Calculations on Co3NiPt4 (space group I4/mmm) with EAM (force field) yield a S-wave velocity of the polycrystalline material of 1.968 km/s and a Debye temperature from elastic constants of 282.3 K.

Calculations on AlGa2N3Zr6 (space group C2/m) with PET-OMat-S (machine-learned potential) yield a S-wave velocity of the polycrystalline material of 3.157 km/s and a Debye temperature from elastic constants of 412.9 K.

With PET-OMAD-S (machine-learned potential), we obtain for Mg4PbPd6Sn (space group C2/m) a S-wave velocity of the polycrystalline material of 1.836 km/s and a Debye temperature from elastic constants of 242.2 K.

Calculations on Fe3Ni3Pd2 (space group Cmmm) with EAM (force field) yield a S-wave velocity of the polycrystalline material of 2.279 km/s and a Debye temperature from elastic constants of 330.1 K.

Calculations on CuFeNiPd8 (space group Cm) with EAM (force field) yield a S-wave velocity of the polycrystalline material of 2.156 km/s and a Debye temperature from elastic constants of 300.5 K.

Calculations on As5Ga6Sb (space group Cm) with MACE-MPA-0 (machine-learned potential) yield a S-wave velocity of the polycrystalline material of 2.094 km/s and a Debye temperature from elastic constants of 238.9 K.

With PET-OMat-S (machine-learned potential), we obtain for Ge3La7Se5Y (space group R3m) a S-wave velocity of the polycrystalline material of 2.370 km/s and a Debye temperature from elastic constants of 255.4 K.

With EAM (force field), we obtain for Au3PdW (space group Cm) a S-wave velocity of the polycrystalline material of 1.358 km/s and a Debye temperature from elastic constants of 178.5 K.

With PET-OMAD-S (machine-learned potential), we obtain for Ba2H3N3Sr4 (space group C2/m) a S-wave velocity of the polycrystalline material of 2.022 km/s and a Debye temperature from elastic constants of 245.7 K.

Calculations on Pb10SSe8Te (space group P-1) with PET-OMAD-S (machine-learned potential) yield a S-wave velocity of the polycrystalline material of 1.609 km/s and a Debye temperature from elastic constants of 174.9 K.

Calculations on RbCo2Se2 (space group I4/mmm) with DFT-r2SCAN (remark: doubtful: it relaxed to a cell whose proportions differ from the given one's by over 8%) yield a S-wave velocity of the polycrystalline material of 2.120 km/s and a Debye temperature from elastic constants of 250.3 K.

With PET-OMAD-S (machine-learned potential), we obtain for NbS10Ta3 (space group P1) a S-wave velocity of the polycrystalline material of 2.334 km/s and a Debye temperature from elastic constants of 281.4 K.

With MACE-MPA-0 (machine-learned potential), we obtain for V6BC3 (space group C2/m) a S-wave velocity of the polycrystalline material of 4.188 km/s and a Debye temperature from elastic constants of 650.4 K.

With SevenNet-0 (machine-learned potential), we obtain for CsRb2Mg12As9 (space group Cmmm) a S-wave velocity of the polycrystalline material of 1.840 km/s and a Debye temperature from elastic constants of 204.0 K.

With MACE-MPA-0+D3(BJ) (machine-learned potential), we obtain for AgAuIn2Mg2Te6 (space group P1) a S-wave velocity of the polycrystalline material of 1.383 km/s and a Debye temperature from elastic constants of 144.8 K.

With SevenNet-0 (machine-learned potential), we obtain for Ag3Al8Cu2Ni (space group Pm) (remark: doubtful: it relaxed to a cell whose proportions differ from the given one's by over 8%) a S-wave velocity of the polycrystalline material of 1.451 km/s and a Debye temperature from elastic constants of 195.6 K.

With PET-OMat-S (machine-learned potential), we obtain for Ba4Co2Cu4O4S3Se (space group Amm2) (remark: doubtful: it relaxed to a cell whose proportions differ from the given one's by over 8%) a S-wave velocity of the polycrystalline material of 2.518 km/s and a Debye temperature from elastic constants of 318.6 K.

With MACE-MPA-0 (machine-learned potential), we obtain for Al2Co2LuNi2YZr2 (space group Pmm2) a S-wave velocity of the polycrystalline material of 2.240 km/s and a Debye temperature from elastic constants of 290.7 K.

Calculations on IrMo4RuTa2 (space group Pmmm) with DFT-HSE06 yield a S-wave velocity of the polycrystalline material of 2.943 km/s and a Debye temperature from elastic constants of 392.3 K.

Calculations on BaSrMgS2I2 (space group I4mm) with PBEsol+D3 yield a S-wave velocity of the polycrystalline material of 2.188 km/s and a Debye temperature from elastic constants of 236.4 K.

With PET-OMat-S (machine-learned potential), we obtain for Cu4MnTeSe3 (space group Cm) a S-wave velocity of the polycrystalline material of 1.784 km/s and a Debye temperature from elastic constants of 217.6 K.

Calculations on Ag12SnSb3 (space group Fmm2) with PET-OMat-S (machine-learned potential) yield a S-wave velocity of the polycrystalline material of 1.287 km/s and a Debye temperature from elastic constants of 160.7 K.

Calculations on Ge3NiTi4 (space group I4/mcm) with DFT-PBEsol yield a S-wave velocity of the polycrystalline material of 3.077 km/s and a Debye temperature from elastic constants of 419.2 K.

Calculations on AsMo6Sb (space group Pm-3) with SevenNet-0 (machine-learned potential) yield a S-wave velocity of the polycrystalline material of 2.551 km/s and a Debye temperature from elastic constants of 339.9 K.